transition-state theory on HSE06-D3(BJ)//r2SCAN+rVV10 predicts that the reaction O-H* + MoCl5 → O-MoCl4* + HCl at a full inhibitor layer of pivalic acid (bound by tBuCOOH + OH* → C5H9O2* + H2O; 2.8 per nm²) on amorphous SiO2 with 4.1 OH per nm² (1.45 nm² cell, gas at 10 Pa) (remark: not checked against measurements; one patch of a glass that a learned potential made; the slab has a lower form; with estimated vibrations) has a log10 of the net rate per site in s⁻¹ at 250 °C, ignoring competing reactions of -10.4, a log10 of the net rate per site in s⁻¹ at 400 °C, ignoring competing reactions of -8.2 and a log10 of the net rate per site in s⁻¹ at 550 °C, ignoring competing reactions of -6.8.
ωB97M-V/SMD//B3LYP-D4 gives the aqueous Si(OSiH₃)F₂-OSiH₃ + H₂PO₄⁻ reaction (Si–O cleavage, SiO₂ cluster model) (associative attack at 1 molar etchant, with 3 more water molecules included explicitly) (remark: this method missed its lab check) a relative free energy ΔG of the Si–O bond-breaking transition state TS5 at 25 °C (separated reactants taken as zero) of 38.4 kJ mol⁻¹ and a Gibbs free energy of the product complex relative to the separated reactants at 25 °C of 16.0 kJ mol⁻¹.
r2SCAN+rVV10 gives Si₀.₅Ge₀.₅(100)-(2×1), one H on each dimer atom, with 4.9 H nm⁻² subsequently substituted by F (1.23 nm² surface cell) (remark: a rebuilt layer, which a real surface needn't reach; one random arrangement of the alloy) a pre-modification mean Bader charge, lifted surface Si bonded to 3 added F of 0.96 e and an average Bader atomic charge after the modification, for lifted surface Si bonded to 3 of the added F of 2.60 e.
RPBE//rev-vdW-DF2 gives an adlayer of C2H4 on Si-terminated MnP-type RhSi(011) (axes b < a < c) (1.58 nm² cell) (remark: not checked against measurements; a forced packing, past saturation; lies above a mixture of thinner and denser layers in rev-vdW-DF2) an average binding energy per adsorbate at 5.7 per nm², with negative meaning bound of 0.04 eV.